DFT results

We ran r2SCAN+rVV10 on the Fe<sub>Ni</sub> defect (site 1 of 2) in Al<sub>4</sub>AgNi<sub>3</sub> (P4/mmm) (1 of 12 replaced) (remark: doubtful: it includes the strain energy of another functional's geometry) and found that its substitution energy is 0.73 eV.

We ran r2SCAN+rVV10 on the Bi<sub>Sn</sub> defect in Sn<sub>2</sub>MnHf<sub>6</sub> (P-62m) (1 of 6 replaced) (remark: doubtful) and found that its substitution energy is 0.57 eV.

We ran HSE06 on the Ni<sub>Au</sub> defect (10-fold site) in Au<sub>5</sub>MgAs (P4/mmm) (1 of 20 replaced) (remark: doubtful: it includes the strain energy of another functional's geometry) and found that its substitution energy is -0.05 eV.

When the Rh<sub>Zn</sub> defect in chalcopyrite zinc germanium arsenide (I-42d) (1 of 8 replaced) is calculated with PET-OMAD-S+D3(BJ) (machine-learned potential), the substitution energy is 0.88 eV.

We ran PET-OMAD-S (machine-learned potential) on the Se<sub>Te</sub> defect (site 2 of 2) in Sn<sub>2</sub>AsTe (P-3m1) (1 of 9 replaced) and found that its substitution energy is -0.24 eV.

We ran PBEsol on the Pt<sub>Pd</sub> defect (11-fold site) in Pd<sub>6</sub>ZrSi<sub>4</sub> (P-6m2) (1 of 36 replaced) and found that its substitution energy is -0.13 eV.

When Ga substituting for N in PtN2 (Pa-3) (1 in 16) is calculated with PBEsol, the substitution energy is 3.95 eV.

When the Ga<sub>In</sub> defect (site 2 of 4) in In<sub>4</sub>HgP<sub>4</sub>S (R3m) (1 of 16 replaced) is calculated with LDA (remark: doubtful: it includes the strain energy of another functional's geometry), the substitution energy is -0.27 eV.